Calculated properties

The (211) surface of CsCl-type GdCd in Pm-3m was studied in DFT (r2SCAN), where its surface energy per unit area equals 1.1 J m-2.
Within r2SCAN+rVV10, Sc₆Os₇Al₁₆(331) in #225 is found to have a surface energy per unit area of 2.1 J m-2.
Within DFT (r2SCAN), L12 TaRh₃(221) is found to have a surface energy per unit area of 2.8 J m-2.
Within r2SCAN+rVV10, HgSnSe(021) in #67 is found to have a surface energy per unit area of 0.4 J m-2.
La₃YSc₄O₁₂(121) in #6 was studied in DFT (r2SCAN), where its surface energy per unit area equals 1.3 J m-2.
BaAl₂Sb₂O₇(101̄4) in #155 was studied in r2SCAN+rVV10 (remark: perhaps lowered by a distortion), where its surface energy per unit area equals 1.0 J m-2.
ZrFeP(210) in #62 (NM calculation) was studied in DFT-PBEsol, where its surface energy per unit area equals 2.3 J m-2.
Within DFT (r2SCAN), the (20-21) surface of CaAgGe in P-62m is found to have a surface energy per unit area of 0.9 J m-2.
TaNi₅(310) in #12 (NM calculation) was studied in r2SCAN+rVV10, where its surface energy per unit area equals 2.8 J m-2.
V₅GaC₂(013) in #71 was studied in DFT (r2SCAN), where its surface energy per unit area equals 2.6 J m-2.
Within DFT (r2SCAN), CsNd₂CuSe₄(110) in #63 is found to have a surface energy per unit area of 0.5 J m-2.
The (230) surface of Ag2ZnSiSe4 in Pc was studied in DFT (r2SCAN) (remark: perhaps lowered by a distortion), where its surface energy per unit area equals 0.3 J m-2.
Rb₂Ba₆Sb₅HO(001) in #140 was studied in r2SCAN+rVV10, where its surface energy per unit area equals 0.5 J m-2.
The (110) surface of Lu2TiO5 in Ama2 was studied in DFT (r2SCAN), where its surface energy per unit area equals 1.1 J m-2.
The (001) surface of KLaSiS4 in P21 was studied in DFT (r2SCAN), where its surface energy per unit area equals 0.2 J m-2.
The (102) surface of LaNbN2 in Pnma was studied in DFT (r2SCAN), where its surface energy per unit area equals 1.5 J m-2.
Within DFT (r2SCAN), perovskite CaTcO₃(010) is found to have a surface energy per unit area of 1.5 J m-2.
Within r2SCAN+rVV10, TeSe(112̄0) in #152 is found to have a surface energy per unit area of 0.2 J m-2.
Within DFT (r2SCAN), Rb₃YO₃(110) in #12 is found to have a surface energy per unit area of 0.3 J m-2.
Within r2SCAN+rVV10, the (010) surface of AlTeI in Pnma is found to have a surface energy per unit area of 0.1 J m-2.
Within DFT (r2SCAN), the (110) surface of L12 Mg3In in Pm-3m is found to have a surface energy per unit area of 0.7 J m-2.
Ir₂Pt(011̄1) in #164 was studied in DFT (r2SCAN), where its surface energy per unit area equals 2.2 J m-2.
Within r2SCAN+rVV10, Ti₂CuIn(201) in #123 is found to have a surface energy per unit area of 1.9 J m-2.
Fe₂CoSn(100) in #216 was studied in DFT (r2SCAN), where its surface energy per unit area equals 1.1 J m-2.
Mg₃Au₆Cd(113) in #11 was studied in DFT (r2SCAN), where its surface energy per unit area equals 0.9 J m-2.
Within DFT-PBEsol, alpha-WB(112) in #141 is found to have a surface energy per unit area of 2.7 J m-2.
Within DFT-PBEsol, Sc₈As₄S₃(201̄) in #12 is found to have a surface energy per unit area of 0.8 J m-2.
The (010) surface of alpha-MnMoO4 in C2/m was studied in r2SCAN+U, where its surface energy per unit area equals 0.4 J m-2.
BaZnSbF(102) in #129 was studied in r2SCAN+rVV10, where its surface energy per unit area equals 0.5 J m-2.
Within DFT (r2SCAN), Ba₇SrZn₁₆O₂₄(011) in #69 is found to have a surface energy per unit area of 1.0 J m-2.
Within DFT (r2SCAN), ScCu₄Al(131) in #65 is found to have a surface energy per unit area of 1.6 J m-2.
Within DFT (r2SCAN), Mg₃ZnSe₄(110) in #31 is found to have a surface energy per unit area of 0.5 J m-2.